Simulation summary

crystal  symmetry  system  functional  result
PdZrF₆  R3̄  pressurized to 3 GPa  r²SCAN+rVV10  DOS near E_F (about ±0.2 eV) 1.097 states/eV per atom
Ca₂MnSe₃  Cmcm  moments aligned ferromagnetically  HSE12s  calculated band-gap energy 2.32 eV
Sr₃CaO₁₂  C2  -  PBEsol  hole conductivity effective mass (directional harmonic mean) 2.147 m₀
KBeP  P6₃/mmc  -  optPBE-vdW  atomic volume 21.0 Å^3/atom
Pt₂AuCu₂Pd₃  C2/m  -  r2SCAN  DOS near E_F (about ±0.2 eV) 0.784 states/eV per atom
K₄NiPdS₄  C2/m  (001)-plane biaxial strain: -2.4%  HSE06  calculated direct gap E_g,dir 2.853 eV; elastic strain energy 5.748 meV atom⁻¹; mean in-plane stress (negative in compression) -1.592 GPa
P₄N₆O  Pnnm  -  PBEsol  E_form -0.64 eV atom⁻¹
Mg₂Ga₂S₅  P3̄m1  (0001)-plane biaxial strain: +1%  BEEF-vdW  calculated direct gap E_g,dir 1.172 eV